DFT results

Q: What does r²SCAN+rVV10 give for amorphous Ta31Ti31Si17Te21 oxide (remark: a learned potential made the glass)?
A: The specific heat capacity in the harmonic approximation at 100 K is 0.171 J/g·K, the specific heat capacity in the harmonic approximation at 150 K is 0.255 J/g·K, the specific heat capacity in the harmonic approximation at 200 K is 0.322 J/g·K, the specific heat capacity in the harmonic approximation at 250 K is 0.373 J/g·K, the specific heat capacity in the harmonic approximation at 300 K is 0.412 J/g·K and the specific heat capacity in the harmonic approximation at 400 K is 0.465 J/g·K.

Q: What does r²SCAN+rVV10 give for a-Si0.74Li0.2Ca0.06O1.64 (remark: a learned potential made the glass)?
A: The specific heat capacity in the harmonic approximation at 500 K is 1.04 J/g·K and the specific heat capacity in the harmonic approximation at 600 K is 1.10 J/g·K.